GGA-PBEsol predicts that Pt3Fe (R-3m) has a density ρ of 18.66 g/cc, a mean NN distance of 2.632 angstrom, an a-axis lattice constant of 2.722 angstrom, a lattice parameter c of 26.68 angstrom and an average Pt-site bond length (12 nearest neighbors) of 2.743 angstrom. Measurements on Pt3Fe (isoferroplatinum, Pm-3m) find a density of 18.42 g/cm³ (calculated from X-ray cell).